Task: estimate the r2SCAN+rVV10 result for cubic ScN(100) on top of rhombohedral TlBiTe2(10-14).
Answer: work of separation 0.584 J/m², shortest distance across 3.14 Å and interface dipole -0.499 eV

Task: estimate the r2SCAN+rVV10 with HSE06 band edges result for a trigonal HfTe2(0001) contact on cubic AlAs(110) (remark: this method failed a lab check: a barrier's change between two metals on one substrate).
Answer: electron barrier 1.07 eV and hole barrier 0.909 eV

Task: estimate the r2SCAN+rVV10 with HSE06 band edges result for a cubic RbH(100)/cubic GeTe(100) junction.
Answer: valence offset (film less substrate) -0.628 eV and conduction offset (film less substrate) 2.99 eV

Q: What does r2SCAN+rVV10 with HSE06 band edges give for MoSSe on MoTe2?
A: The electron barrier from the lower sheet into the upper is 0.0651 eV.

Q: What does r²SCAN give for ZnHf2N [P63/mmc, #194]?
A: The shear modulus is 95 GPa and the Young's modulus is 236 GPa.

Q: What does r2SCAN+rVV10 give for rhombohedral Bi(01-12) on top of orthorhombic ScAlN2(110) [wurtzite (10-10)] (remark: this method failed a lab check: work of separation)?
A: The work of separation is 0.827 J/m².

Task: estimate the r2SCAN+rVV10 result for Im-3m Li(111) on Fm-3m HoTe(100), fit 2.
Answer: work of separation 0.902 J/m², shortest distance across 2.69 Å and contact potential -0.424 eV

Task: estimate the r2SCAN+rVV10 result for P6/mmm SrAg5(0001) on Fd-3m ZnGa2O4(111) (remark: this method failed a lab check: work of separation).
Answer: work of separation 2.63 J/m²